Computed values

[LDA] ordered GaTe0.375Se0.25S0.375 (space group P4mm): electronic DOS in a window of about ±0.4 eV centered on the Fermi energy = 0.359 states/eV per atom
[rev-vdW-DF2] ReMo3Se8 (space group Imm2): electronic DOS in a window of about ±0.4 eV centered on the Fermi energy = 0.234 states/eV per atom
[PBE] ordered PtGe0.375Si0.625 (space group Pm), +1% biaxial strain in (001), no Poisson relaxation: electronic DOS in a window of about ±0.4 eV centered on the Fermi energy = 0.278 states/eV per atom, energy difference ΔE with respect to the unstrained lattice = 2.865 meV atom⁻¹, average of the two in-plane principal stresses (tension taken as positive) = 3.371 GPa
[SCAN] TiMo3Co8 (space group P-4m2): electronic DOS in a window of about ±0.4 eV centered on the Fermi energy = 1.138 states/eV per atom, spin polarisation near the Fermi level = -19.60 %, max. atomic spin moment m_s = 1.571 Bohr magnetons
[r2SCAN] ordered WSe0.75Te1.25 (space group Pm), +0.5% isotropic strain within the (001) plane: electronic DOS in a window of about ±0.4 eV centered on the Fermi energy = 0.220 states/eV per atom
[SCAN] Hf3WO8 (space group Cmmm) (remark: doubtful): electronic DOS in a window of about ±0.4 eV centered on the Fermi energy = 0.496 states/eV per atom
[r2SCAN] TaW2Mo2C5 (space group P-6m2), P-6m2 order with 7% unlike pairs: electronic DOS in a window of about ±0.4 eV centered on the Fermi energy = 0.278 states/eV per atom
[PBE+D3(BJ)] PdS2 (space group Pbca), -2% uniaxial strain along [001]: electronic DOS in a window of about ±0.4 eV centered on the Fermi energy = 0.236 states/eV per atom
[PBEsol] LaMn3Si2 (space group P6/mmm), non-spin-polarized: electronic DOS in a window of about ±0.4 eV centered on the Fermi energy = 1.577 states/eV per atom, energy difference ΔE with respect to the ferromagnetically initialised state = 199.2 meV per Mn atom
[RPBE] PtPdSi (space group P-43m): electronic DOS in a window of about ±0.4 eV centered on the Fermi energy = 0.435 states/eV per atom
[PW91] ordered W0.5Mo0.5N (space group Imm2): electronic DOS in a window of about ±0.4 eV centered on the Fermi energy = 0.556 states/eV per atom
[LDA] Y2Sc5N7 (space group R-3m), +2% isotropic strain within the (0001) plane: electronic DOS in a window of about ±0.4 eV centered on the Fermi energy = 0.046 states/eV per atom, energy difference ΔE with respect to the unstrained lattice = 12.82 meV atom⁻¹, average of the two in-plane principal stresses (tension taken as positive) = 8.664 GPa
[PBE] ordered TiTa0.5Nb0.5O4 (space group Pm), +2.4% isotropic strain within the (100) plane (remark: doubtful): electronic DOS in a window of about ±0.4 eV centered on the Fermi energy = 0.511 states/eV per atom
[r2SCAN] iron carbide (space group Pnma), +1.5% isotropic strain within the (100) plane: electronic DOS in a window of about ±0.4 eV centered on the Fermi energy = 0.614 states/eV per atom, spin polarisation near the Fermi level = -43.57 %, max. atomic spin moment m_s = 2.293 Bohr magnetons
[LDA] ordered WSnS2.5Te1.5 (space group P3m1), +1% isotropic strain within the (0001) plane: electronic DOS in a window of about ±0.4 eV centered on the Fermi energy = 0.248 states/eV per atom
[PBEsol] Pb3ZrPtO7 (space group I4mm) (remark: doubtful): electronic DOS in a window of about ±0.4 eV centered on the Fermi energy = 0.142 states/eV per atom
[rev-vdW-DF2] NbPtSe4 (space group P2_1/m): electronic DOS in a window of about ±0.4 eV centered on the Fermi energy = 0.414 states/eV per atom
[PBE] manganese gallium nitride (space group Pm-3m), non-spin-polarized: electronic DOS in a window of about ±0.4 eV centered on the Fermi energy = 1.381 states/eV per atom
[r2SCAN] ordered SnSe0.25Te1.75 (space group P3m1): electronic DOS in a window of about ±0.4 eV centered on the Fermi energy = 0.501 states/eV per atom
[PBEsol] Co2Si-type dinickel germanide: electronic DOS in a window of about ±0.4 eV centered on the Fermi energy = 0.489 states/eV per atom
[PBEsol] LaFe4P12 (space group Im-3), +2.25% biaxial strain in the (001) plane (remark: doubtful): electronic DOS in a window of about ±0.4 eV centered on the Fermi energy = 0.300 states/eV per atom
[LDA] Ti4Co7Ge6 (space group Im-3m): electronic DOS in a window of about ±0.4 eV centered on the Fermi energy = 0.683 states/eV per atom
[LDA] TiV2NbO8 (space group Pmmm), +1.6% strain applied along the [100] axis: electronic DOS in a window of about ±0.4 eV centered on the Fermi energy = 0.530 states/eV per atom, spin polarisation near the Fermi level = 74.70 %, max. atomic spin moment m_s = 1.274 Bohr magnetons
[PBEsol] Hf2Zr5N7 (space group C2/m), +2.4% isotropic strain within the (010) plane: electronic DOS in a window of about ±0.4 eV centered on the Fermi energy = 0.317 states/eV per atom, energy difference ΔE with respect to the unstrained lattice = 20.20 meV atom⁻¹, average of the two in-plane principal stresses (tension taken as positive) = 11.44 GPa